DFT results

CH3C(CH)(O)O* → CH3C(C)(O)O* + H* on Ir(100) | harmonic transition-state theory on rev-vdW-DF2 (remark: this method missed its lab check on barriers) | log10(k1/s⁻¹), forward step, T = 200 °C: 6.4 | log10(k1/s⁻¹), forward step, T = 300 °C: 7.6 | log10(k1/s⁻¹), forward step, T = 400 °C: 8.5 | log10 of the reverse reaction rate per site in s⁻¹ at unit coverages and 300 °C: 7.1
TiSi2(131) surface step SiBr2I(ad) → SiBr2(ad) + I(ad) (Strukturbericht C54, Si/Ti-terminated, cell edges a < b < c) | harmonic transition-state theory on optB88-vdW//rev-vdW-DF2 (remark: the same calculation in rev-vdW-DF2 missed its lab check on barriers; a reactant or product has no intact minimum) | log10(k1/s⁻¹), forward step, T = 200 °C: 12.3 | log10(k1/s⁻¹), forward step, T = 300 °C: 12.3 | log10(k1/s⁻¹), forward step, T = 400 °C: 12.3
acetylacetonate release SiIOC(CH3)(CHC(CH3)(O))* → acac* + SiI* on mixed Co/Si-terminated CoSi2(110), acac: acetylacetonate | harmonic transition-state theory on r2SCAN+rVV10//rev-vdW-DF2 (remark: the same calculation in rev-vdW-DF2 missed its lab check on barriers; the saddle has no imaginary mode on a rigid slab; the surface itself rearranges; the barrier may be too low, as DFT didn't follow the whole path) | log10(k1/s⁻¹), forward step, T = 200 °C: 6.8 | log10(k1/s⁻¹), forward step, T = 300 °C: 7.8 | log10(k1/s⁻¹), forward step, T = 400 °C: 8.5 | log10 of the reverse reaction rate per site in s⁻¹ at unit coverages and 300 °C: 5.0
reaction Ru(Me-amd)2(CO)2* → Ru(Me-amd)2(CO)* + CO* on Al-terminated RuAl(100) precovered with 2.5 CH3 per nm², 1.61 nm² cell, Me-amd: N,N'-dimethylacetamidinate | harmonic transition-state theory on optB88-vdW//rev-vdW-DF2 (remark: the same calculation in rev-vdW-DF2 missed its lab check on clean surfaces' barriers; the barrier may be far too high, as the path may not begin at the reactant's lowest pose; the saddle has no imaginary mode on a rigid slab; DFT didn't follow the whole path; may be too fast, as any rise to the separated fragments isn't counted) | log10(k1/s⁻¹), forward step, T = 200 °C: -0.5 | log10(k1/s⁻¹), forward step, T = 300 °C: 1.8 | log10(k1/s⁻¹), forward step, T = 400 °C: 3.4
surface step Cu(P(CH3)3)* → Cu* + P(CH3)3* on the Al/Cu-terminated η2-CuAl(001) surface (axes b < c < a) | harmonic transition-state theory on optB88-vdW//rev-vdW-DF2 (remark: the same calculation in rev-vdW-DF2 missed its lab check on barriers) | log10(k1/s⁻¹), forward step, T = 200 °C: 4.4 | log10(k1/s⁻¹), forward step, T = 300 °C: 5.8 | log10(k1/s⁻¹), forward step, T = 400 °C: 6.8 | log10 of the reverse reaction rate per site in s⁻¹ at unit coverages and 300 °C: 8.2
reaction Rh(C2H4)2(Cp)* → Rh(C2H4)2* + (Cp)* on Rh(211) precovered with 7.9 NH per nm², 1.78 nm² cell | harmonic transition-state theory on RPBE//rev-vdW-DF2 (remark: may be too fast, as any rise to the separated fragments isn't counted; the reactant is unbound in this method, so this means little) | log10(k1/s⁻¹), forward step, T = 200 °C: -19.6 | log10(k1/s⁻¹), forward step, T = 300 °C: -14.4 | log10(k1/s⁻¹), forward step, T = 400 °C: -10.7
loss of one N atom from adsorbed CHCHN to the surface, forming C2H2* and N*, on Al-terminated NiAl(100) | harmonic transition-state theory on r2SCAN+rVV10//rev-vdW-DF2 (remark: the same calculation in rev-vdW-DF2 missed its lab check on barriers; a much lower path may exist) | log10(k1/s⁻¹), forward step, T = 200 °C: -6.7 | log10(k1/s⁻¹), forward step, T = 300 °C: -3.2 | log10(k1/s⁻¹), forward step, T = 400 °C: -0.8 | log10 of the reverse reaction rate per site in s⁻¹ at unit coverages and 300 °C: -5.8
decomposition of Ni(CH2CHCH2)2* to Ni(CH2CHCH2)(CH2CHCH)* + H* over silicon-terminated NiSi2(111) with preadsorbed iodine (5.2 atoms/nm²), 1.15 nm² cell | harmonic transition-state theory on r2SCAN+rVV10//rev-vdW-DF2 (remark: the same calculation in rev-vdW-DF2 missed its lab check on clean surfaces' barriers; may be too fast, as any rise to the separated fragments isn't counted) | log10(k1/s⁻¹), forward step, T = 200 °C: 5.7 | log10(k1/s⁻¹), forward step, T = 300 °C: 6.9 | log10(k1/s⁻¹), forward step, T = 400 °C: 7.9 | common logarithm of the reaction probability per surface collision from the gas phase at 300 °C, layer blocking not included: 0.0
surface reaction Si2H6(ads) → SiH3SiH2(ads) + H(ads) on Ni/Si-terminated NiSi(111) initially covered with 6.9 Cl adatoms per nm², 1.16 nm² cell | harmonic transition-state theory on optB88-vdW//rev-vdW-DF2 (remark: the same calculation in rev-vdW-DF2 missed its lab check on clean surfaces' barriers; the surface itself rearranges) | log10(k1/s⁻¹), forward step, T = 200 °C: 7.8 | log10(k1/s⁻¹), forward step, T = 300 °C: 8.5 | log10(k1/s⁻¹), forward step, T = 400 °C: 9.0
Co(CO)3(NO)* → Co(CO)3* + NO* on the (100) face of CoSi, Co/Si-terminated, with 4.3 I nm⁻² preadsorbed, 1.17 nm² cell | harmonic transition-state theory on r2SCAN+rVV10//rev-vdW-DF2 (remark: the same calculation in rev-vdW-DF2 missed its lab check on clean surfaces' barriers; the surface itself rearranges; an adsorbed state may be short-lived; the slab's lower magnetic state isn't used; may be too fast, as any rise to the separated fragments isn't counted) | log10(k1/s⁻¹), forward step, T = 200 °C: 5.2 | log10(k1/s⁻¹), forward step, T = 300 °C: 6.7 | log10(k1/s⁻¹), forward step, T = 400 °C: 7.7
reaction Ti(cyclo[CCHCHCHCH])(Cp)* → Ti(Cp)* + cyclo[CCHCHCHCH]* on Si-terminated TiSi(210) (axes b < c < a) | harmonic transition-state theory on optB88-vdW//rev-vdW-DF2 (remark: the same calculation in rev-vdW-DF2 missed its lab check on barriers; an adsorbate's ring lies on the surface, and has nearly left its metal) | log10(k1/s⁻¹), forward step, T = 200 °C: 8.6 | log10(k1/s⁻¹), forward step, T = 300 °C: 9.3 | log10(k1/s⁻¹), forward step, T = 400 °C: 9.8
surface reaction ScI3(ads) → ScI2(ads) + I(ads) on Al/Sc-terminated Al3Sc(111) initially covered with CH3CH(CH2)CH3 at 3.4 per nm², 1.16 nm² cell | harmonic transition-state theory on rev-vdW-DF2 (remark: this method missed its lab check on clean surfaces' barriers; the layer rearranges into a higher form than its reference, and a lower one may exist; the barrier may be too high, as the path starts above the reactants' lowest state; the saddle has no imaginary mode on a rigid slab; may be too fast, as any rise to the separated fragments isn't counted) | log10(k1/s⁻¹), forward step, T = 200 °C: 8.4 | log10(k1/s⁻¹), forward step, T = 300 °C: 9.0 | log10(k1/s⁻¹), forward step, T = 400 °C: 9.5
the reaction TaCp(NH)(CO)* → TaCp(NH)* + CO* on N-terminated ε-TaN(10-11) | harmonic transition-state theory on rev-vdW-DF2 (remark: this method missed its lab check on barriers) | log10(k1/s⁻¹), forward step, T = 200 °C: 1.8 | log10(k1/s⁻¹), forward step, T = 300 °C: 3.8 | log10(k1/s⁻¹), forward step, T = 400 °C: 5.2 | log10 of the reverse reaction rate per site in s⁻¹ at unit coverages and 300 °C: 7.2
reaction Cu(vtms)* → Cu* + vtms* on Cu(111), vtms: vinyltrimethylsilane, SiC5H12 | harmonic transition-state theory on optB88-vdW//rev-vdW-DF2 (remark: the same calculation in rev-vdW-DF2 missed its lab check on barriers; DFT didn't follow the whole path) | log10(k1/s⁻¹), forward step, T = 200 °C: 4.7 | log10(k1/s⁻¹), forward step, T = 300 °C: 6.2 | log10(k1/s⁻¹), forward step, T = 400 °C: 7.2 | log10 of the reverse reaction rate per site in s⁻¹ at unit coverages and 300 °C: 12.7
the reaction SiH2I2* → SiHI2* + H* on Si-terminated NbSi2(10-12) precovered with 13.7 Si per nm², 1.53 nm² cell | harmonic transition-state theory on optB88-vdW//rev-vdW-DF2 (remark: the same calculation in rev-vdW-DF2 missed its lab check on clean surfaces' barriers; the layer has a lower arrangement that the search missed) | log10(k1/s⁻¹), forward step, T = 200 °C: 6.8 | log10(k1/s⁻¹), forward step, T = 300 °C: 7.8 | log10(k1/s⁻¹), forward step, T = 400 °C: 8.4 | log10 of the reverse reaction rate per site in s⁻¹ at unit coverages and 300 °C: 0.0 | log10 of the reactive sticking probability at 300 °C: -2.7
the reaction Ru(C2H5)Cp(CO)2* → Ru(C2H4)Cp(CO)2* + H* on Ru(10-15) precovered with 11.8 H per nm², 1.69 nm² cell | harmonic transition-state theory on r2SCAN+rVV10//rev-vdW-DF2 (remark: the same calculation in rev-vdW-DF2 missed its lab check on clean surfaces' barriers; the barrier may be too high, as the path starts above the reactants' lowest state; may be too fast, as any rise to the separated fragments isn't counted) | log10(k1/s⁻¹), forward step, T = 200 °C: -0.8 | log10(k1/s⁻¹), forward step, T = 300 °C: 1.5 | log10(k1/s⁻¹), forward step, T = 400 °C: 3.1 | common logarithm of the reaction probability per surface collision from the gas phase at 300 °C, layer blocking not included: 0.0
reaction HCHO* → HCO* + H* on Si-terminated ZrSi2(021) (axes c < a < b) | harmonic transition-state theory on r2SCAN+rVV10//rev-vdW-DF2 (remark: the same calculation in rev-vdW-DF2 missed its lab check on barriers) | log10(k1/s⁻¹), forward step, T = 200 °C: 0.9 | log10(k1/s⁻¹), forward step, T = 300 °C: 3.0 | log10(k1/s⁻¹), forward step, T = 400 °C: 4.5 | log10 of the reverse reaction rate per site in s⁻¹ at unit coverages and 300 °C: 3.0 | log10 of the reactive sticking probability at 300 °C: 0.0
the reaction TiBr* → Ti* + Br* on Al-terminated Al3Ti(110) precovered with 5.7 Al(CH3) per nm², 1.4 nm² cell | harmonic transition-state theory on r2SCAN+rVV10//rev-vdW-DF2 (remark: the same calculation in rev-vdW-DF2 missed its lab check on clean surfaces' barriers; the layer rearranges into a lower form than its reference; the layer has a lower arrangement that the search missed; the barrier may be too high, as the path starts above the reactants' lowest state; the saddle has no imaginary mode on a rigid slab; counts from the reactant's rearranged layer; the top may be too high, as its layer is in a higher form than the reactant's; the search may have missed a lower arrangement of the layer) | log10(k1/s⁻¹), forward step, T = 200 °C: -4.0 | log10(k1/s⁻¹), forward step, T = 300 °C: -1.2 | log10(k1/s⁻¹), forward step, T = 400 °C: 0.9
reaction Hf(CH2)(CH3)Cp2* → Hf(CH3)Cp2* + CH2* on Hf/N-terminated HfN(100) | harmonic transition-state theory on optB88-vdW//rev-vdW-DF2 (remark: the same calculation in rev-vdW-DF2 missed its lab check on barriers) | log10(k1/s⁻¹), forward step, T = 200 °C: -0.2 | log10(k1/s⁻¹), forward step, T = 300 °C: 1.9 | log10(k1/s⁻¹), forward step, T = 400 °C: 3.3 | log10 of the reverse reaction rate per site in s⁻¹ at unit coverages and 300 °C: 5.9
reaction Mo(cyclo[CCHCHCHCH])(Cp)* → Mo(Cp)* + cyclo[CCHCHCHCH]* on Mo/N-terminated β-Mo2N(001) | harmonic transition-state theory on r2SCAN+rVV10//rev-vdW-DF2 (remark: the same calculation in rev-vdW-DF2 missed its lab check on barriers; an adsorbate's ring lies on the surface, and has nearly left its metal; the saddle has no imaginary mode on a rigid slab; the barrier may be too low, as DFT didn't follow the whole path; the barrier may be far too high, as the path may not begin at the reactant's lowest pose) | log10(k1/s⁻¹), forward step, T = 200 °C: -1.9 | log10(k1/s⁻¹), forward step, T = 300 °C: 0.9 | log10(k1/s⁻¹), forward step, T = 400 °C: 2.9
reaction Hf(N(CH3)2)3(Cp)* → Hf(N(CH3)2)3* + (Cp)* on Si-terminated HfSi(210) (axes b < c < a) | harmonic transition-state theory on r2SCAN+rVV10//rev-vdW-DF2 (remark: the same calculation in rev-vdW-DF2 missed its lab check on barriers; DFT didn't follow the whole path) | log10(k1/s⁻¹), forward step, T = 200 °C: 7.8 | log10(k1/s⁻¹), forward step, T = 300 °C: 8.7 | log10(k1/s⁻¹), forward step, T = 400 °C: 9.3 | log10 of the reverse reaction rate per site in s⁻¹ at unit coverages and 300 °C: -5.0 | log10 of the reactive sticking probability at 300 °C: 0.0
decomposition of surface-bound N2H4 to surface-bound NH2NH and H on Mo(321) with 3.6 coadsorbed N(CH3)2 per nm², 1.11 nm² cell | harmonic transition-state theory on optB88-vdW//rev-vdW-DF2 (remark: the same calculation in rev-vdW-DF2 missed its lab check on clean surfaces' barriers) | log10(k1/s⁻¹), forward step, T = 200 °C: 8.9 | log10(k1/s⁻¹), forward step, T = 300 °C: 9.6 | log10(k1/s⁻¹), forward step, T = 400 °C: 10.1 | log10 of the reverse reaction rate per site in s⁻¹ at unit coverages and 300 °C: -3.6
reaction Ti(NH2)Cp2* → Ti(NH2)(Cp)* + (Cp)* on N/Ti-terminated TiN(100) | harmonic transition-state theory on optB88-vdW//rev-vdW-DF2 (remark: the same calculation in rev-vdW-DF2 missed its lab check on barriers) | log10(k1/s⁻¹), forward step, T = 200 °C: 11.7 | log10(k1/s⁻¹), forward step, T = 300 °C: 12.0 | log10(k1/s⁻¹), forward step, T = 400 °C: 12.2 | log10 of the reverse reaction rate per site in s⁻¹ at unit coverages and 300 °C: 10.4
H–Si bond scission of SiH* to H* + Si* over Pt(111) | harmonic transition-state theory on r2SCAN+rVV10//rev-vdW-DF2 (remark: the same calculation in rev-vdW-DF2 missed its lab check on barriers) | log10(k1/s⁻¹), forward step, T = 200 °C: 4.4 | log10(k1/s⁻¹), forward step, T = 300 °C: 6.0 | log10(k1/s⁻¹), forward step, T = 400 °C: 7.0 | log10 of the reverse reaction rate per site in s⁻¹ at unit coverages and 300 °C: 5.5